DFT results

| crystal | theory | structural relaxation energy associated with the first electron [eV] | optical trap depth of the first electron [eV] | binding energy [eV] |
|---|---|---|---|---|
| three-coordinate oxygen vacancy neighboring lanthanum in HfO2 at a relative chemical potential Δμ(O) of −2 eV | r2SCAN (Freysoldt) | 0.901 | 2.58 | 1.16 |